First-principles data

InB2As3 (I-4m2) / r²SCAN / calculated direct gap Eg,dir 0.277 eV